{"compound": "Ba2Ta2O7", "space_group": "Cmcm", "method": "HSE06 hybrid DFT", "calculated minimum direct energy gap [eV]": 4.42}